Calculated properties

[LAK] Mg substituting for Hf in a TiN(001)/monoclinic HfO2(010)/TiN(001) stack carrying 7.5 extra O atoms per nm², in monoclinic HfO2, 3.1 Å from the outermost electrode layer at interface 1, site with 7 O nearest neighbours, areal density 9.4×10¹³ cm⁻² (remark: one site in one model; includes a wider rearrangement of the stack; not checked against measurements): formation energy (E_F = electrode Fermi level, μ_Mg and μ_Hf from hcp Mg and hcp Hf) = 2.94 eV